When Ge3In8Sr3 (Immm) is calculated with r2SCAN, the E_form is -0.32 eV per atom.

We ran r²SCAN+rVV10 on BaHfSe3 (C2221) and found that its D(EF) with spin-orbit interaction is 0.017 per eV per atom.